Simulation summary

## HLaLiSb (space group No. 187)
PBE results
magnetic moment: 0.00 μB/atom

## Be3CH2 (space group No. 189)
r2SCAN results
magnetic moment: 0.00 μB/atom

## Ge2MnNdNi (space group No. 66)
r2SCAN results
remark: 4f moments left out
magnetic moment: 0.00 μB/atom

## Fe4Ga6Mn2Nb (space group No. 71)
r2SCAN results
magnetic moment: 1.00 μB/atom

## CeSe4Sn (space group No. 44)
r²SCAN+rVV10 results
magnetic moment: 0.00 μB/atom

## TiTa2WN4 (space group P-6m2)
r2SCAN results
remark: the magnetic order is undecided
magnetic moment: 0.00 μB/atom

## Br3SbSr3 (space group No. 214)
HSEsol results
magnetic moment: 0.00 μB/atom

## PPd3Si2Ti3 (space group No. 189)
r2SCAN results
magnetic moment: 0.00 μB/atom

## RuSbY (space group No. 216)
r2SCAN results
magnetic moment: 0.00 μB/atom

## Co2FeNi (space group No. 225)
r2SCAN results
magnetic moment: 1.78 μB/atom

## Na4S4Sn (space group No. 114)
r2SCAN results
magnetic moment: 0.00 μB/atom

## Bi4CoNiO8 (space group No. 81)
r²SCAN+U results
magnetic moment: 0.00 μB/atom

## F3ORu (space group No. 136)
r2SCAN results
magnetic moment: 0.00 μB/atom

## Hf4Ir3Ni (space group No. 38)
r2SCAN results
magnetic moment: 0.00 μB/atom

## LiRbS2Zn (space group No. 119)
r²SCAN+rVV10 results
magnetic moment: 0.00 μB/atom

## Ca2CdP2 (space group No. 36)
r2SCAN results
magnetic moment: 0.00 μB/atom